Simulation summary

Calculations on C₆Nb₅Ta in P6̄, No. 174 ((0001) biaxial strain, ε = +1%) with r2SCAN yield a lattice strain perpendicular to the (0001) planes of -0.867 %.